r²SCAN run on substitutional Cl at the O site in low-density amorphous InGaZnO4 (ρ = 5.24 g/cm³), charge -1, as a chloride ion, with two electrons trapped near it, with Cl bonded to Zn at 2.34 Å, In at 2.70 Å (remark: a learned potential made the glass; the ion has left its site, so it's more like an interstitial near a neutral vacancy; a lower form of another sort isn't counted) finished: highest harmonic wavenumber of the defect's atoms, with the host held = 246 cm-1, Bader charge of that Cl = -0.71 e